α-cristobalite SiO2(101) with 4.9 single silanols per nm², gain peak (mostly the scissor of NH2 bonded to N and Ru) in the infrared difference spectrum (after less before, reacting groups only, field normal to the surface, 20 cm-1 line width) of the step O-Ru(EtCp)* + N2H4 → O-Ru(NHNH2)* + EtCpH (earlier: Ru(EtCp)(dmpd) binds at O-H and loses dmpd as Hdmpd; dmpd = 2,4-dimethylpentadienyl), 1.6 nm² cell | r2SCAN+rVV10 (remark: not checked against measurements; the product may have lower forms) | IR intensity gain per cell, expressed as a single line of equal peak height 2.1 km/mol
dimerized Si(100) slab (2×1 reconstruction, one terminal H per dimer atom), gain peak (mostly the antisymmetric C-H stretch of CH3 bonded to Al) in the infrared difference spectrum (after less before, reacting groups only, field normal to the surface, 20 cm-1 line width) of the step Si-H* + AlMe3 → Si-AlMe2* + CH4, cell area 1.2 nm² | r2SCAN+rVV10 (remark: not checked against measurements; the product may have lower forms) | IR intensity gain per cell, expressed as a single line of equal peak height 11 km/mol